When gas-phase negative ion formation via e⁻ + CFBrI₂ → CFI₂⁻ + Br is calculated with ωB97M-V//ωB97X-D3(BJ) (remark: not checked against measurements), the minimum energy thermochemically required for the reaction at 0 K is -0.04 eV.
When the gas-phase dissociative ionization e⁻ + SiMe3(NHtBu) → SiMe3⁺ + NHtBu + 2 e⁻ is calculated with ωB97M-V//ωB97X-D3(BJ) (remark: not checked against measurements), the minimum energy thermochemically required for the reaction at 0 K is 10.50 eV.
We ran r2SCAN-D4//ωB97X-D3(BJ) on the gas-phase dissociative electron attachment e⁻ + ZnH(NMe2) → Zn(NMe2)⁻ + H (remark: not checked against measurements) and found that its minimum energy thermochemically required for the reaction at 0 K is 2.05 eV.
We ran PBE0-D3(BJ)//ωB97X-D3(BJ) on the electron-induced ion-pair dissociation of gaseous Rh(CO)(NO) into CO⁺ and Rh(NO)⁻ (remark: not checked against measurements) and found that its minimum energy thermochemically required for the reaction at 0 K is 15.09 eV.
When the gas-phase dissociative ionization e⁻ + Mo(CO) → Mo + CO⁺ + 2 e⁻ is calculated with ωB97M-V//ωB97X-D3(BJ) (remark: not checked against measurements), the minimum energy thermochemically required for the reaction at 0 K is 14.49 eV.
We ran PBE0-D3(BJ)//ωB97X-D3(BJ) on the gas-phase ion-pair formation e⁻ + TaCl4(OEt) → TaCl3(OEt)⁺ + Cl⁻ + e⁻ (remark: not checked against measurements) and found that its minimum energy thermochemically required for the reaction at 0 K is 6.69 eV.
We ran PBE0-D3(BJ)//ωB97X-D3(BJ) on the gas-phase dissociative ionization e⁻ + InCl2(OPh) → InCl(OPh) + Cl⁺ + 2 e⁻ (remark: not checked against measurements) and found that its minimum energy thermochemically required for the reaction at 0 K is 16.53 eV.
When the gas-phase dissociative electron attachment e⁻ + WCpH2 → WCpH⁻ + H is calculated with ωB97M-V//ωB97X-D3(BJ) (remark: not checked against measurements; unsure, as CCSD(T) disagrees; a ground state's spin is unsure), the minimum energy thermochemically required for the reaction at 0 K is 2.34 eV.